DFT results

Within ωB97M-V//ωB97X-D3(BJ), the gas-phase dissociation SiH3(NHMe)⁺ → SiH3 + NHMe⁺ (rearranged) (remark: not checked against measurements) is found to have a reaction energy for dissociation at 0 K of 1.42 eV.